DFT results

Crystal	Space group	System	Theory	Result
3R-MoS2	R3m	isolated sheet, 3 layers	HSE06@PBE	calculated VBM–CBM gap 1.51 eV
Be2Mg2ZnO5	Imm2	-	DFT (PBEsol)	energy relative to the composition-weighted average of Be2Zn3O5 and Be2Mg3O5 in their Imm2 forms -3.025 meV per atom